{"formula": "monoclinic AlNb", "sg": "P2_1/m", "xc": "MS-B86bl", "formation energy from the elements [eV/atom]": -0.31}
{"formula": "Pd3Sn4", "sg": "C2/m", "xc": "AM05", "remark": "doubtful: it includes the strain energy of another functional's geometry", "formation energy from the elements [eV/atom]": -0.46}